DFT results

- MnFe2Ni (space group P-6m2): MEAM (force field) G_Hill 50.11 GPa, Hill-averaged Young's modulus 136.7 GPa, c11 251.1 GPa, c12 137.8 GPa, c13 116.0 GPa, c33 259.8 GPa
- Sr2Pd6Cu3Ag (space group P-6m2): MACE-MPA-0 (machine-learned potential) G_Hill 41.00 GPa, Hill-averaged Young's modulus 106.3 GPa, highest Γ-point phonon frequency of the simulation cell 238.6 cm^-1, mixing energy relative to SrPd3Cu2 and SrPd3Ag2 in the P6/mmm structure 10.27 meV/atom, Poisson's ratio νH in the Hill approximation 0.296, isotropic aggregate VP 4.146 km/s
- InSc2Se (space group No. 166): SevenNet-0 (machine-learned potential) (remark: doubtful: it relaxed to a cell whose proportions differ from the given one's by over 8%) G_Hill 27.75 GPa, Hill-averaged Young's modulus 74.07 GPa, c11 98.51 GPa, c12 44.58 GPa, c13 72.39 GPa, c33 122.3 GPa
- In4Ir2Y3 (space group No. 174): SevenNet-0 (machine-learned potential) G_Hill 14.79 GPa, Hill-averaged Young's modulus 41.83 GPa, c11 100.2 GPa, c12 66.35 GPa, c13 77.53 GPa, c33 88.64 GPa
- Cu2SiSe2S (space group Cmc21): PET-OMAD-S (machine-learned potential) G_Hill 31.16 GPa, Hill-averaged Young's modulus 82.39 GPa, highest Γ-point phonon frequency of the simulation cell 435.0 cm^-1, mixing energy relative to Cu2SiS3 and Cu2SiSe3 in the Cmc21 structure 9.614 meV/atom, Poisson's ratio νH in the Hill approximation 0.322, isotropic aggregate VP 4.863 km/s
- Ta2Co3 (space group Fdd2): EAM (force field) (remark: doubtful: it relaxed to a cell whose proportions differ from the given one's by over 8%) G_Hill 66.39 GPa, Hill-averaged Young's modulus 176.8 GPa, Poisson's ratio νH in the Hill approximation 0.332, isotropic aggregate VP 4.451 km/s, polycrystalline transverse sound velocity 2.234 km/s, Debye temperature derived from elastic moduli 313.7 K
- full-Heusler Ru2TiSi: SevenNet-l3i5 (machine-learned potential) G_Hill 54.91 GPa, Hill-averaged Young's modulus 154.1 GPa, c11 331.0 GPa, c12 233.1 GPa, c44 59.30 GPa, Poisson's ratio νH in the Hill approximation 0.403
- Sr2La4Sn3O2 (space group I4/mmm): MACE-MPA-0 (machine-learned potential) G_Hill 23.61 GPa, Hill-averaged Young's modulus 60.88 GPa, c11 75.34 GPa, c12 46.24 GPa, c13 28.45 GPa, c33 77.36 GPa
- Sn3Ge5C2 (space group No. 44): PET-OMAD-S (machine-learned potential) G_Hill 29.98 GPa, Hill-averaged Young's modulus 79.67 GPa, Poisson's ratio νH in the Hill approximation 0.329, Vickers hardness (empirical model) 4.527 GPa, isotropic aggregate VP 4.458 km/s, polycrystalline transverse sound velocity 2.251 km/s
- Sr2NiCu3Si2 (space group P3m1): MACE-MPA-0 (machine-learned potential) G_Hill 34.66 GPa, Hill-averaged Young's modulus 87.74 GPa, c11 167.8 GPa, c12 57.10 GPa, c13 15.04 GPa, c33 91.84 GPa
- Hg3BeTeS3 (space group No. 38): PET-OMat-S (machine-learned potential) G_Hill 19.61 GPa, Hill-averaged Young's modulus 51.82 GPa, highest Γ-point phonon frequency of the simulation cell 519.3 cm^-1, mixing energy relative to BeHg3Te4 and BeHg3S4 in the Amm2 structure -15.63 meV/atom, Poisson's ratio νH in the Hill approximation 0.322, isotropic aggregate VP 3.324 km/s
- RhNaS2 (space group No. 164): HSE G_Hill 40.98 GPa, Hill-averaged Young's modulus 104.2 GPa, c11 165.8 GPa, c12 56.30 GPa, c13 39.63 GPa, c33 104.0 GPa
- Ga4CuRh3 (space group No. 139): MACE-MPA-0 (machine-learned potential) (remark: doubtful: it relaxed to a cell whose proportions differ from the given one's by over 8%) G_Hill 33.32 GPa, Hill-averaged Young's modulus 93.35 GPa, c11 220.3 GPa, c12 112.3 GPa, c13 148.3 GPa, c33 160.2 GPa
- Ga2CuInO4 (space group No. 187): SevenNet-0 (machine-learned potential) G_Hill 39.90 GPa, Hill-averaged Young's modulus 107.6 GPa, c11 180.2 GPa, c12 88.83 GPa, c13 58.00 GPa, c33 311.0 GPa
- Ga4V8B3C (space group No. 160): SevenNet-l3i5 (machine-learned potential) G_Hill 43.52 GPa, Hill-averaged Young's modulus 118.2 GPa, c11 175.1 GPa, c12 107.4 GPa, c13 116.1 GPa, c33 228.8 GPa
- La2Co3RhPt6 (space group C2/m): SevenNet-0 (machine-learned potential) (remark: not the ground state) G_Hill 48.77 GPa, Hill-averaged Young's modulus 132.5 GPa, highest Γ-point phonon frequency of the simulation cell 235.6 cm^-1, mixing energy relative to LaRh2Pt3 and LaCo2Pt3 in the Cmmm structure -5.471 meV/atom, Poisson's ratio νH in the Hill approximation 0.359, isotropic aggregate VP 4.054 km/s